[r2SCAN with HSE06 band edges] YAl₃N₄ (space group Cm), gallium-for-aluminum substitution, ordered alloy, Wyckoff position 2a, coordinated by 4 N at an average distance of 1.96 Å (remark: a lower state may be missing): only stable charge = 0.00 e
[HSE06] CuAu-I Ga₀.₅Al₀.₅As, bismuth-for-arsenic substitution, alloy with an ordered atomic arrangement: only stable charge = 0.00 e
[r2SCAN with HSE06 band edges] ceria (CeO₂), arsenic-for-cerium substitution (remark: a further charge may be stable; this method missed its lab check): only stable charge = 1 e
[r2SCAN+rVV10 with HSE06 band edges] AlSb (space group F-43m), B on Al's site: only stable charge = 0.00 e
[r2SCAN+rVV10 with HSE06 band edges] α-GeTe, manganese-for-germanium substitution (remark: this method missed its lab check): only stable charge = 0.00 e
[r2SCAN+rVV10 with HSE06 band edges] BiSbTe₃ (space group P2/m), lanthanum-for-bismuth substitution, alloy with an ordered atomic arrangement (remark: this method missed its lab check): only stable charge = 0.00 e
[HSE06] ordered Ge₀.₂₅Si₀.₇₅ (space group P4̄m2), zirconium-for-silicon substitution, ordered alloy, Wyckoff position 2g with 2 Si and 2 Ge neighbors at an average distance of 2.38 Å (remark: this method missed its lab check): only stable charge = 0.00 e
[DD-RSH-CAM] alpha-GeSe (space group Pnma), Si on Ge's site: only stable charge = 0.00 e
[r2SCAN+rVV10 with HSE06 band edges] monoclinic As₂Se₃ (space group P2₁/c), sodium at an interstitial site (remark: the carriers may be the host's own; a lower state may be missing; a further charge may be stable): only stable charge = 1 e
[DD-RSH-CAM] 2H-MoS₂ (space group P6₃/mmc), tellurium-for-sulfur substitution: only stable charge = 0.00 e
[r2SCAN with HSE06 band edges] ZnInGaO₄ (space group R3m), yttrium-for-indium substitution (remark: a further charge may be stable): only stable charge = 0.00 e
[DD-RSH-CAM] zinc blende Ge₀.₅Si₀.₅, carbon-for-germanium substitution: only stable charge = 0.00 e
[r2SCAN with HSE06 band edges] tausonite (SrTiO₃), zirconium-for-titanium substitution: only stable charge = 0.00 e
[r2SCAN+rVV10 with HSE06 band edges] zinc blende InAs, antimony-for-arsenic substitution (remark: this method missed its lab check): only stable charge = 0.00 e
[DD-RSH-CAM] zinc blende GaAs, nitrogen-for-arsenic substitution: only stable charge = 0.00 e
[r2SCAN with HSE06 band edges] zinc blende BP (space group F4̄3m), aluminum-for-boron substitution: only stable charge = 0.00 e